DFT results

According to DFT (LDA), rutile TiO₂ with 2 Ti replaced by Al and 1 oxygen vacancy in a supercell of 8 formula units (film orientation: (001), biaxial strain: +2%, space group: Cm, configuration: lowest in energy found, axes: ideal rutile cell with a ≤ b) (remark: not checked against measurements; undoped rutile TiO2 comes out much too soft; includes local shifts around the defects) has a mean Ti polar displacement ⟨ua⟩ of 0.045 Å, an avg. Ti polar shift ∥ b of 0.045 Å, an average Ti polar off-centering along c of 0.039 Å and an ionic polarisation (point-charge model, formal valences) of 13.7 μC/cm2.
At the DFT (LDA) level, a rutile TiO₂/ZrO₂ (100) superlattice (alternating 3 and 3 cation layers, zero stress, space group P2, axes of the ideal rutile cell) (remark: not checked against measurements; undoped rutile TiO2 comes out much too soft) shows a mean Ti polar displacement ⟨ua⟩ of 0.000 Å, an avg. Ti polar shift ∥ b of 0.000 Å and an average Ti polar off-centering along c of 0.210 Å.
At the DFT (LDA) level, Te-substituted anatase TiO₂ (3 Te on Ti sites per 8 formula units) (P1, one SQS, σij = 0, ideal anatase frame with a ≤ b) (remark: not checked against measurements; the anatase cell is partly reconstructed; includes local shifts around the defects) shows a mean Ti polar displacement ⟨ua⟩ of 0.035 Å, an avg. Ti polar shift ∥ b of 0.021 Å and an average Ti polar off-centering along c of 0.016 Å.
According to DFT (PBEsol), rutile TiO₂ with 2 Ti replaced by Sc and 1 oxygen vacancy in a supercell of 8 formula units (lowest-energy configuration found, (110) film under -2% biaxial strain, space group Imm2, ideal rutile axes with a ≤ b) (remark: not checked against measurements; for one orientation of the dopants; undoped rutile TiO2 comes out much too soft; includes local shifts around the defects) has a mean Ti polar displacement ⟨ua⟩ of 0.076 Å, an avg. Ti polar shift ∥ b of 0.076 Å, an average Ti polar off-centering along c of 0.000 Å and an ionic polarisation (point-charge model, formal valences) of 10.1 μC/cm2.
According to r2SCAN+rVV10, perovskite SrTiO₃:Cd (1 Cd_Sr per 8 f.u.) (stress-free, space group C2, pseudocubic axes a ≤ b ≤ c) (remark: not checked against measurements; functionals disagree on whether it's polar; omits the quantum motion that keeps real SrTiO3 non-polar; includes local shifts around the defects) has a mean Ti polar displacement ⟨ua⟩ of 0.046 Å, an avg. Ti polar shift ∥ b of 0.046 Å and an average Ti polar off-centering along c of 0.000 Å.
At the DFT (PBEsol) level, perovskite SrTiO₃:Hf (1 Hf_Ti per 4 f.u.) ((001)-oriented film fully strained on SrMoO₃, P1 symmetry, pseudocubic axes a ≤ b) (remark: not checked against measurements; for one orientation of the dopants; omits the quantum motion that keeps real SrTiO3 non-polar; includes local shifts around the defects) shows a mean Ti polar displacement ⟨ua⟩ of 0.068 Å, an avg. Ti polar shift ∥ b of 0.066 Å and an average Ti polar off-centering along c of 0.082 Å.
According to DFT (PBEsol), rutile TiO₂ with 2 Ti replaced by Al and 1 oxygen vacancy in a supercell of 16 formula units (film orientation: (110), biaxial strain: 0%, space group: Cm, configuration: lowest in energy found, axes: ideal rutile cell with a ≤ b) (remark: not checked against measurements; functionals disagree on whether it's polar; for one orientation of the dopants; undoped rutile TiO2 comes out much too soft; includes local shifts around the defects) has a mean Ti polar displacement ⟨ua⟩ of 0.036 Å, an avg. Ti polar shift ∥ b of 0.036 Å and an average Ti polar off-centering along c of 0.035 Å.
According to DFT (PBEsol), TiO₂ in the rutile structure with La on 1 of the Ti sites and F on 1 of the O sites in 8 formula units (most stable ordering identified (P1), optimized at zero stress, undistorted rutile axes labeled so that a ≤ b) (remark: not checked against measurements; the rutile cell is partly reconstructed; undoped rutile TiO2 comes out much too soft; includes local shifts around the defects) has a mean Ti polar displacement ⟨ua⟩ of 0.039 Å, an avg. Ti polar shift ∥ b of 0.039 Å and an average Ti polar off-centering along c of 0.001 Å.
At the DFT (PBEsol) level, TiO₂ in the rutile structure with Sr on 1 of the Ti sites and F on 2 of the O sites in 16 formula units (most stable ordering identified (P1), optimized at zero stress, undistorted rutile axes labeled so that a ≤ b) (remark: not checked against measurements; the rutile cell can't hold a distortion that may lower it; undoped rutile TiO2 comes out much too soft; includes local shifts around the defects) shows a mean Ti polar displacement ⟨ua⟩ of 0.003 Å, an avg. Ti polar shift ∥ b of 0.055 Å and an average Ti polar off-centering along c of 0.017 Å.
According to r2SCAN+rVV10, rutile-phase TiO₂ with 1 substitutional Zr on the Ti sublattice per 8-formula-unit supercell (commensurately strained (101) thin film on SnO₂, film space group P1, in the ideal rutile frame) (remark: not checked against measurements; for one orientation of the dopants; undoped rutile TiO2 comes out much too soft; includes local shifts around the defects) has a mean Ti polar displacement ⟨ua⟩ of 0.032 Å, an avg. Ti polar shift ∥ b of 0.024 Å and an average Ti polar off-centering along c of 0.011 Å.
At the r2SCAN+rVV10 level, perovskite SrTiO₃:Ba (4 Ba_Sr per 8 f.u.) (one quasi-random cell, (110) film at +2% biaxial strain, space group Cc, pseudocubic axes a ≤ b) (remark: not checked against measurements; for one orientation of the dopants; omits the quantum motion that keeps real SrTiO3 non-polar; includes local shifts around the defects) shows a mean Ti polar displacement ⟨ua⟩ of 0.094 Å, an avg. Ti polar shift ∥ b of 0.094 Å and an average Ti polar off-centering along c of 0.138 Å.
At the DFT (PBEsol) level, perovskite-type SrTiO₃ in which lanthanum replaces 2 of the strontium atoms and aluminum replaces 2 of the titanium atoms in 8 formula units (unstressed Cm phase, single quasi-random configuration, pseudocubic frame with a ≤ b ≤ c) (remark: not checked against measurements; functionals disagree on whether it's polar; omits the quantum motion that keeps real SrTiO3 non-polar; includes local shifts around the defects) shows a mean Ti polar displacement ⟨ua⟩ of 0.014 Å, an avg. Ti polar shift ∥ b of 0.002 Å and an average Ti polar off-centering along c of 0.002 Å.
According to DFT (LDA), anatase TiO₂ co-doped with 1 Ga on Ti and 1 Cl on O sites per 8 formula units (relaxed to zero stress, lowest-energy configuration sampled, SG P1, axes as in ideal anatase, a ≤ b) (remark: not checked against measurements; includes local shifts around the defects) has a mean Ti polar displacement ⟨ua⟩ of 0.025 Å, an avg. Ti polar shift ∥ b of 0.138 Å, an average Ti polar off-centering along c of 0.018 Å and an ionic polarisation (point-charge model, formal valences) of 14.2 μC/cm2.
According to DFT (PBEsol), perovskite-type CaTiO₃ in which yttrium replaces 4 of the calcium atoms and aluminum replaces 4 of the titanium atoms in 8 formula units (single quasirandom supercell with P1 symmetry at zero stress, pseudocubic axes a, b, c from shortest to longest) (remark: not checked against measurements; the perovskite cell's tilts and polarity may come from its cation order; includes local shifts around the defects) has a mean Ti polar displacement ⟨ua⟩ of 0.012 Å, an avg. Ti polar shift ∥ b of 0.017 Å and an average Ti polar off-centering along c of 0.011 Å.
At the r2SCAN+rVV10 level, the rutile phase of TiO₂ ((101) film at +1% biaxial strain, space group P1, the ideal rutile cell's axes) (remark: not checked against measurements; its symmetry isn't settled; undoped rutile TiO2 comes out much too soft) shows a mean Ti polar displacement ⟨ua⟩ of 0.000 Å, an avg. Ti polar shift ∥ b of 0.000 Å, an average Ti polar off-centering along c of 0.000 Å and an ionic polarisation (point-charge model, formal valences) of 0.1 μC/cm2.
According to r2SCAN+rVV10, a (111) superlattice of perovskite SrTiO3 and CaTiO3 (2 and 2 cation planes in turn, stress-free, space group P1, pseudocubic axes a ≤ b ≤ c) (remark: not checked against measurements; functionals disagree on whether it's polar; omits the quantum motion that keeps real SrTiO3 non-polar) has a mean Ti polar displacement ⟨ua⟩ of 0.004 Å, an avg. Ti polar shift ∥ b of 0.011 Å and an average Ti polar off-centering along c of 0.013 Å.
According to DFT (PBEsol), SrTiO₃ with the perovskite structure ((110) film at -3% biaxial strain, space group Imm2, pseudocubic axes a ≤ b) (remark: not checked against measurements; functionals disagree on whether it's polar; omits the quantum motion that keeps real SrTiO3 non-polar) has a mean Ti polar displacement ⟨ua⟩ of 0.041 Å, an avg. Ti polar shift ∥ b of 0.041 Å and an average Ti polar off-centering along c of 0.000 Å.
According to DFT (PBEsol), rutile TiO2 with 2 Ga for Ti and 1 O vacancy in 8 formula units (lowest arrangement found, (101) film clamped to the lattice of SnO2, space group P1, the ideal rutile cell's axes) (remark: not checked against measurements; for one orientation of the dopants; undoped rutile TiO2 comes out much too soft; includes local shifts around the defects) has a mean Ti polar displacement ⟨ua⟩ of 0.159 Å, an avg. Ti polar shift ∥ b of 0.085 Å and an average Ti polar off-centering along c of 0.095 Å.
According to r2SCAN+rVV10, rutile TiO2 with 1 Pb for Ti and 2 F for O in 8 formula units (lowest arrangement found, stress-free, space group Imm2, the ideal rutile cell's axes a ≤ b) (remark: not checked against measurements; undoped rutile TiO2 comes out much too soft; includes local shifts around the defects) has a mean Ti polar displacement ⟨ua⟩ of 0.011 Å, an avg. Ti polar shift ∥ b of 0.011 Å, an average Ti polar off-centering along c of 0.000 Å and an ionic polarisation (point-charge model, formal valences) of 5.2 μC/cm2.
At the r2SCAN+rVV10 level, Pb-doped, O-deficient anatase TiO₂ (1 Pb_Ti + 1 V_O in 12 f.u.) (relaxed to zero stress, lowest-energy configuration sampled, SG P1, axes as in ideal anatase, a ≤ b) (remark: not checked against measurements; the anatase cell is partly reconstructed; includes local shifts around the defects) shows a mean Ti polar displacement ⟨ua⟩ of 0.048 Å, an avg. Ti polar shift ∥ b of 0.001 Å, an average Ti polar off-centering along c of 0.045 Å and an ionic polarisation (point-charge model, formal valences) of 11.9 μC/cm2.
According to r2SCAN+rVV10, perovskite SrTiO₃:Hf (1 Hf_Ti per 4 f.u.) (stress-free, space group P1, pseudocubic axes a ≤ b ≤ c) (remark: not checked against measurements; its symmetry isn't settled; omits the quantum motion that keeps real SrTiO3 non-polar; includes local shifts around the defects) has a mean Ti polar displacement ⟨ua⟩ of 0.024 Å, an avg. Ti polar shift ∥ b of 0.023 Å and an average Ti polar off-centering along c of 0.080 Å.
At the r2SCAN+rVV10 level, BaTiO₃ perovskite (2 Ga_Ti + 1 O vacancy per 8 f.u.) (most favorable arrangement found, cell and ions relaxed, space group P4mm, referred to pseudo-cubic axes a ≤ b ≤ c) (remark: not checked against measurements; includes local shifts around the defects) shows a mean Ti polar displacement ⟨ua⟩ of 0.000 Å, an avg. Ti polar shift ∥ b of 0.000 Å and an average Ti polar off-centering along c of 0.158 Å.
According to DFT (LDA), a perovskite-type SrTiO₃/LaAlO₃ superlattice with (001) interfaces (3/1 periodicity in cation planes, stress-free P4bm structure, pseudocubic frame with a ≤ b) (remark: not checked against measurements; omits the quantum motion that keeps real SrTiO3 non-polar) has a mean Ti polar displacement ⟨ua⟩ of 0.000 Å, an avg. Ti polar shift ∥ b of 0.000 Å, an average Ti polar off-centering along c of 0.065 Å and an ionic polarisation (point-charge model, formal valences) of 5.6 μC/cm2.
At the DFT (LDA) level, TiO₂:Ba,H (rutile, 1 Ba_Ti + 2 H_i in 16 f.u.) (most stable ordering identified (P1), optimized at zero stress, undistorted rutile axes labeled so that a ≤ b) (remark: not checked against measurements; the rutile cell is partly reconstructed; the rutile cell can't hold a distortion that may lower it; undoped rutile TiO2 comes out much too soft; includes local shifts around the defects) shows a mean Ti polar displacement ⟨ua⟩ of 0.061 Å, an avg. Ti polar shift ∥ b of 0.048 Å and an average Ti polar off-centering along c of 0.018 Å.
According to DFT (PBEsol), a perovskite-type SrTiO₃/LaScO₃ superlattice with (110) interfaces (repeat unit of 1 then 1 cation layers, unstressed, symmetry P21, pseudocubic cell with b ≥ a) (remark: not checked against measurements; omits the quantum motion that keeps real SrTiO3 non-polar) has a mean Ti polar displacement ⟨ua⟩ of 0.000 Å, an avg. Ti polar shift ∥ b of 0.000 Å and an average Ti polar off-centering along c of 0.123 Å.
At the r2SCAN+rVV10 level, perovskite-type SrTiO₃ in which scandium replaces 1 of the titanium atoms and fluorine replaces 1 of the oxygen atoms in 4 formula units (most favorable arrangement found, cell and ions relaxed, space group P1, referred to pseudo-cubic axes a ≤ b ≤ c) (remark: not checked against measurements; functionals disagree on how polar it is; omits the quantum motion that keeps real SrTiO3 non-polar; includes local shifts around the defects) shows a mean Ti polar displacement ⟨ua⟩ of 0.020 Å, an avg. Ti polar shift ∥ b of 0.019 Å and an average Ti polar off-centering along c of 0.043 Å.
According to DFT (LDA), (Y, H) co-doped anatase TiO₂ (1 Y_Ti + 1 H_i in 16 f.u.) (stress-free Pm cell, most stable ordering found, in the frame of the ideal anatase cell with a ≤ b) (remark: not checked against measurements; its symmetry isn't settled; includes local shifts around the defects) has a mean Ti polar displacement ⟨ua⟩ of 0.000 Å, an avg. Ti polar shift ∥ b of 0.002 Å and an average Ti polar off-centering along c of 0.003 Å.
At the DFT (PBEsol) level, a rutile TiO₂/HfO₂ (100) superlattice (1 and 1 cation planes in turn, stress-free, space group Cmm2, the ideal rutile cell's axes) (remark: not checked against measurements; its symmetry isn't settled; undoped rutile TiO2 comes out much too soft) shows a mean Ti polar displacement ⟨ua⟩ of 0.000 Å, an avg. Ti polar shift ∥ b of 0.000 Å and an average Ti polar off-centering along c of 0.230 Å.
At the r2SCAN+rVV10 level, anatase TiO₂:N,F (1 N and 1 F at O sites, 16-formula-unit cell) (lowest-energy atomic arrangement found, Pmm2 after optimization at zero stress, referred to ideal anatase axes a ≤ b) (remark: not checked against measurements; includes local shifts around the defects) shows a mean Ti polar displacement ⟨ua⟩ of 0.000 Å, an avg. Ti polar shift ∥ b of 0.000 Å, an average Ti polar off-centering along c of 0.010 Å and an ionic polarisation (point-charge model, formal valences) of 1.8 μC/cm2.
At the DFT (LDA) level, anatase TiO2 with 3 Ga for Ti and 1 interstitial Ga in 16 formula units (lowest arrangement found, stress-free, space group P1, the ideal anatase cell's axes a ≤ b) (remark: not checked against measurements; includes local shifts around the defects) shows a mean Ti polar displacement ⟨ua⟩ of 0.005 Å, an avg. Ti polar shift ∥ b of 0.009 Å, an average Ti polar off-centering along c of 0.014 Å and an ionic polarisation (point-charge model, formal valences) of 7.2 μC/cm2.
According to DFT (PBEsol), perovskite-phase SrTiO₃ with 1 aluminum substituted for titanium and 1 hydrogen interstitial for every 8 formula units (most favorable arrangement found, cell and ions relaxed, space group P1, referred to pseudo-cubic axes a ≤ b ≤ c) (remark: not checked against measurements; omits the quantum motion that keeps real SrTiO3 non-polar; includes local shifts around the defects) has a mean Ti polar displacement ⟨ua⟩ of 0.010 Å, an avg. Ti polar shift ∥ b of 0.085 Å and an average Ti polar off-centering along c of 0.008 Å.
According to DFT (LDA), a perovskite-type SrTiO₃/CaHfO₃ superlattice with (111) interfaces (3 and 1 cation planes in turn, stress-free, space group R3, pseudocubic axes a ≤ b ≤ c) (remark: not checked against measurements; omits the quantum motion that keeps real SrTiO3 non-polar) has a mean Ti polar displacement ⟨ua⟩ of 0.059 Å, an avg. Ti polar shift ∥ b of 0.059 Å and an average Ti polar off-centering along c of 0.059 Å.